First-principles data

1. defect chalcopyrite manganese gallium selenide, Al$_{\mathrm{Mn}}$ center, 1 in 5: GGA-PBEsol M$_{tot}$ per cell 19.07 Bohr magnetons, highest spin magnetic moment among all atomic sites 4.040 Bohr magnetons
2. TiNb$_{2}$Ga$_{2}$(1 0 1) surface [P4/mbm, no. 127], 12.4 Å film: optB88-vdW density of electronic states g(E) within roughly 0.2 eV on either side of the Fermi level 0.820 states/eV per atom
3. ScFe$_{4}$Si$_{2}$ [P4$_{2}$/mnm, no. 136], neutral Va$_{\mathrm{Fe}}$ center, 28-atom cell: r²SCAN (remark: doubtful: it relaxed to a cell whose proportions differ from the given one's by over 8%) density of electronic states g(E) within roughly 0.4 eV on either side of the Fermi level 0.588 states/eV per atom, spin polarisation near the Fermi level -20.62 %, M$_{tot}$ per cell 33.38 Bohr magnetons, highest spin magnetic moment among all atomic sites 2.665 Bohr magnetons
4. Cs$_{2}$MoOBr$_{5}$(1 0 0) surface [I4mm, no. 107], 3.7 Å film: GGA-PBEsol highest spin magnetic moment among all atomic sites 0.434 Bohr magnetons
5. Os$_{2}$B$_{3}$(10$\bar{1}$0) surface [P6$_{3}$/mmc, no. 194], 7.6 Å film: LDA calculated band gap 0.00 eV
6. CoNi$_{4}$(1 1 0) surface [I4/m, no. 87], 3.9 Å film: r²SCAN average nearest-neighbor distance 2.351 angstrom, separation of the film's two opposite outermost atomic planes 2.920 angstrom, minimum nearest-neighbour distance 2.340 angstrom
7. Cd3Hg2Te5 [Imm2], (100) surface, 6.9 Å film: PBEsol+D3 electron affinity 3.80 eV
8. CoPt3 [Pm-3m], (111) surface, 8.8 Å film: r²SCAN E$_{vac}$ − E$_{F}$ 5.28 eV
9. cesium tribromide(0 1 0) surface [Pnma, no. 62], 13.1 Å film: HISS calculated band gap 3.98 eV
10. PdPtGe [I$\bar{4}$m2, no. 119]: HSE06 density of electronic states g(E) within roughly 0.4 eV on either side of the Fermi level 0.230 states/eV per atom
11. Cu$_{2}$GaAlTe$_{4}$ [I$\bar{4}$2m, no. 121], Mn$_{\mathrm{Cu}}$ center, 1 in 8: r²SCAN a-axis lattice constant 6.107 angstrom, lattice parameter c 12.02 angstrom, avg. dopant–NN distance (4 neighbors) 2.707 angstrom, volume change per atom 2.281 %
12. ScIn$_{2}$CrO$_{6}$ [R3, no. 146]: HSE06 net magnetic moment μ 0.30 μB/atom
13. Fe$_{5}$Ni$_{4}$ [I4/mmm, no. 139], Mn$_{\mathrm{Fe}}$ center (next to 4 Fe and 8 Ni), 1 in 15: r²SCAN density of electronic states g(E) within roughly 0.4 eV on either side of the Fermi level 0.720 states/eV per atom, spin polarisation near the Fermi level -62.51 %, M$_{tot}$ per cell 52.55 Bohr magnetons, highest spin magnetic moment among all atomic sites 3.545 Bohr magnetons
14. Mg$_{4}$SnSb(1 0 1) surface [P4/mmm, no. 123], 15.7 Å film: HSE06 (remark: doubtful: it includes the strain energy of another functional's geometry) specific surface energy 0.47 J m⁻²
15. Al6P5Sb [C2]: MACE-MPA-0+D3(BJ) (machine-learned potential) lowest zone-centre optic mode frequency (negative when imaginary) 99.12 1/cm
16. Rh$_{4}$NiIn$_{5}$ [P4/mmm, no. 123], Pb$_{\mathrm{In}}$ center (site 1 of 3), 1 in 20: r²SCAN density of electronic states g(E) within roughly 0.4 eV on either side of the Fermi level 0.438 states/eV per atom
17. Hf$_{3}$Si(1 1 1) surface [Pm$\bar{3}$m, no. 221], 9.7 Å film: HSE06 density of electronic states g(E) within roughly 0.2 eV on either side of the Fermi level 0.779 states/eV per atom
18. Zr$_{2}$CrZn(1 1 0) surface [P4/mmm, no. 123], 11.5 Å film: r²SCAN density of electronic states g(E) within roughly 0.2 eV on either side of the Fermi level 0.748 states/eV per atom, spin polarisation near the Fermi level -42.72 %, highest spin magnetic moment among all atomic sites 3.398 Bohr magnetons
19. Ta$_{6}$VC$_{7}$ [R$\bar{3}$m, no. 166]: AM05 (remark: doubtful: it includes the strain energy of another functional's geometry) formation enthalpy -0.61 eV/atom
20. HfV$_{2}$WO$_{10}$ [P4, no. 75], Si$_{\mathrm{V}}$ center, 1 in 4: r²SCAN a-axis lattice constant 6.751 angstrom, lattice parameter c 4.088 angstrom, avg. dopant–NN distance (4 neighbors) 1.630 angstrom, volume change per atom -0.976 %
21. YGe [Pnma], (100) surface, 15.8 Å film: HSEsol (remark: doubtful: it includes the strain energy of another functional's geometry) specific surface energy 1.74 J m⁻²
22. Ta$_{5}$Nb$_{5}$C$_{2}$N$_{3}$ [P3m1, no. 156], W$_{\mathrm{Ta}}$ center (site 1 of 5), 6.67% W: r²SCAN density of electronic states g(E) within roughly 0.4 eV on either side of the Fermi level 0.394 states/eV per atom
23. Zr$_{2}$Ag$_{3}$(1 1 0) surface [I4/mmm, no. 139], 7.1 Å film: HSE03 calculated band gap 0.00 eV
24. AgCu$_{4}$Sn [F$\bar{4}$3m, no. 216], Pb$_{\mathrm{Sn}}$ center, 1 in 4: GGA-PBEsol ΔE$_{sub}$ 0.64 eV